Calculated properties

- sodium tetrahydroborate (NaBH4) in P42/nmc: r2SCAN+rVV10 energy of formation -0.4 eV per atom [measured: NaBH4 (Fm-3m): formation enthalpy = -188.6 kJ/mol, or -0.3258 eV/atom (298 K)]
- Rb2MgSnO4 in Pnnm: r2SCAN+rVV10 shear modulus 58 GPa, Young's modulus 146 GPa
- CaY2Te4 in P-3m1: HSE06 calculated band gap 1.8 eV
- KCaO3(O2)2 in C2: r2SCAN net moment 0.1 μB per atom
- MgNi3B2 in P6422: r2SCAN centre of the filled Ni d states -2.64 eV
- NaCo3O6 in C2/m: r2SCAN+rVV10 volume 11 Å³ per atom
- copper(II) sulfate (CuSO4) in P-1: constrained RPA (on PBEsol's bands without spin) repulsion U in the frontier d bands by constrained RPA 2.9 eV, ratio U/W of the frontier d bands by constrained RPA 3.15, ratio of the cost of moving an electron between two ions to its orbitals' spread by hopping 3.77
- NbON in Pca21: r2SCAN energy of formation -1.9 eV per atom
- SrAl2O(BO3)2 in R-3c: HSE06 calculated least direct gap 6.42 eV, density 2.73 g/cm³, energy above competing phases 3 meV/atom
- Zr2RuPtSb2 in R3m: r2SCAN density 9.40 g/cm³, energy above competing phases 7 meV/atom, cohesive energy 5.76 eV/atom
- Li4CuNCl2 in Immm: HSE06 calculated least direct gap 2.53 eV, density 2.34 g/cm³, energy above competing phases 13 meV/atom
- lithium tetrafluoroaurate (LiAuF4) in I4/mcm: r2SCAN calculated least direct gap 2.37 eV
- spinel CdCr2O4 in Fd-3m: r2SCAN+U energy of formation -2.1 eV per atom
- Na3AuSe2 in R-3c: HSE06 calculated band gap 2.9 eV
- Co3Ru in P63/mmc: r2SCAN net moment 1.6 μB per atom
- cadmium metagermanate ilmenite in R-3: AFQMC on cohesion (with the RPA's size correction) cohesive energy by AFQMC 4.35 eV per atom, share of the cohesive energy that comes from correlation 46 %
- Li3AsSe4 in I-42m: HSE06 energy of formation -0.8 eV per atom
- Na3Mn2Sb2As2 in P4mm: PBE energy of formation -0.2 eV per atom
- Mn10Fe10B19 in P1: r2SCAN largest atomic moment 2.53 μB, magnetisation 1.51 T, size of the spin polarisation at Fermi level 8 %, lead of parallel spins over the best other order 38 meV per magnetic atom
- TlMn3O6 in Cmcm: r2SCAN energy of formation -1.9 eV per atom
- Ta2NbS6 in P63/mcm: PBE density 5.29 g/cm³, energy above competing phases -4 meV/atom, cohesive energy 5.69 eV/atom, states at Fermi level 0.84 per eV per atom
- BaSrTiReO6 in P4/nmm: r2SCAN volume 13 Å³ per atom
- Dy4O4(BO3)Cl in P21/c: r2SCAN+rVV10 density 7.49 g/cm³, energy above competing phases -13 meV/atom
- iron(III) hydroxide (Fe(OH)3) in Cc: r2SCAN+U+rVV10 density 3.42 g/cm³, energy above competing phases 18 meV/atom [measured: Fe(OH)3 (monoclinic): density = 3.12 g/cm³ (298 K)]